First-principles data

Crystal & Case & Functional & Remark & Shortest Sc–Si bond length between adsorbate and surface [Å] & Shortest scandium-scandium bond from adsorbate to surface [Å] & Shortest C–Sc bond length between adsorbate and surface [Å] & Shortest N–Sc bond length between adsorbate and surface [Å] & Longest Sc-N bond length in the adsorbate [Å] & Longest C-N bond length in the adsorbate [Å] \\
\hline
Sc(CH3NC(CH3)NCH2)(Me-amd)2 adsorbed on Sc/Si-terminated ScSi(010) (axes c < a < b) & Me-amd: N,N'-dimethylacetamidinate & rev-vdW-DF2 & the program warned about an electronic state & 2.87 & 3.35 & 2.34 & 2.26 & 2.41 & 1.47 \\